RuXeF7 (P21/c): calculated and measured properties

Density: calculated: r2SCAN+rVV10 4.12 g/cm³ | measured: 3.78 g/cm³ (monoclinic)